First-principles data

crystal  space group  functional  bare intraband plasma frequency ħω_p [eV]  minimum unscreened ħω_p over polarizations [eV]  first (lowest) plasmon energy [eV]  solar absorptance of an opaque sample [%]  visible light transmittance of a 10 nm film [%]  hyperbolic bandwidth [eV]
InPdHf  P-62m, hexagonal  DFT (r2SCAN)  2.53  0.84  12.62  46  17  0.31